Simulation summary

HISS predicts that the (100) surface of Cu2CdSiS4 [I-42m] (8.1 Å film) (remark: doubtful: it includes the strain energy of another functional's geometry) has a specific surface energy of 0.9 J m-2.

DFT-HSE06 gives the (010) face of Pb$_4$SnS$_4$Se [Imm2] (8.9 Å film) a conduction band minimum below the vacuum level of 3.4 eV.

PBEsol+DMFT predicts that Ag substituting for Ir in Nb3Ir [Pm-3n] (1 in 8) has a maximum dynamically screened moment of a d shell in the paramagnetic state of 0.090 Bohr magnetons and an instantaneous d-shell moment (maximum over sites) of 1.731 Bohr magnetons.

TASK predicts that the (11$\bar{2}$0) face of KNaGe$_2$As$_2$ [P3m1] (7.6 Å film) has a VBM depth below vacuum of 2.7 eV.